Within optB88-vdW//rev-vdW-DF2, the reaction Ti(CH3CH(CH3)O)2(NH)* + H* → Ti(CH3CH(CH3)O)(NH)* + CH3CH(CH3)OH* on N/Ti-terminated TiN(100) (remark: the same calculation in rev-vdW-DF2 missed its lab check; the saddle is only one stage's, and another may be higher; DFT didn't follow the whole path) is found to have an activation barrier from the separately adsorbed reactants of 1.59 eV. Within transition-state theory on optB88-vdW//r²SCAN+rVV10, the reaction HfCp(NMe2)3 → Hf(C5H5)(NMe2)2* + NMe2* (HfCp(NMe2)3 = (cyclopentadienyl)tris(dimethylamido)hafnium) at a full inhibitor layer of 1,3-dimethylimidazol-2-ylidene (bound by IMe → C5H7N2* + ½ H2; 3.8 per nm²), less one molecule per cell, on bare Ru(0001) (1.57 nm² cell, gas at 10 Pa) (remark: not checked against measurements; a product has no bond to the surface, and might desorb; the product can fall back, so it assumes a further step that takes 1 s; with estimated vibrations) is found to have a log10 of the net rate per site in s⁻¹, ignoring competing reactions (150 °C) of -27.9, a log10 of the net rate per site in s⁻¹, ignoring competing reactions (250 °C) of -26.4 and a log10 of the net rate per site in s⁻¹, ignoring competing reactions (350 °C) of -25.4. Within ωB97M-V//ωB97X-D3(BJ), the gas-phase dissociative ionization e⁻ + RuCpEt → RuCp⁺ + C2H5 + 2 e⁻ (remark: not checked against measurements) is found to have a thermochemical threshold energy at 0 K of 8.78 eV. Within HSE06-D3(BJ)//r²SCAN+rVV10 with a ωB97M-V cluster correction, the reaction H(g) + F* → HF(g) (abstraction by a radical) at a surface C atom on 4H-SiC(000-1) passivated with hydrogen except at the sites involved (with H bound to one C next to the site, in a cell of 0.98 nm²) (remark: r2SCAN+rVV10 missed its lab check on barriers) is found to have an activation barrier (from the adsorbed state) of 0.77 eV, a transition-state energy (relative to the separated reactants) of 0.76 eV, a reverse barrier (from the adsorbed products) of 2.69 eV and an overall barrier (largest rise from any state to a later one, desorption included) of 0.77 eV.